| formula | symmetry | system | theory | result |
|---|---|---|---|---|
| Lu2OsCl2 | R-3m | no spin | r2SCAN+rVV10 | ρ 9.24 g/cm^3; atomisation energy per atom 5.41 eV per atom; total DOS at the Fermi energy 0.564 per eV per atom |
| YTi6Cl16 | Pnnm | - | r2SCAN+rVV10 | ρ 3.14 g/cm^3; decomposition energy (negative if stable) 29 meV atom⁻¹; atomisation energy per atom 4.40 eV per atom; total DOS at the Fermi energy 0.30 per eV per atom |